Computed values

At the AM05 level, Nb₃Pd (space group P4/mmm, tetragonal) (remark: doubtful: it includes the strain energy of another functional's geometry) shows an energy relative to the Pm-3n structure of 55.18 meV/atom.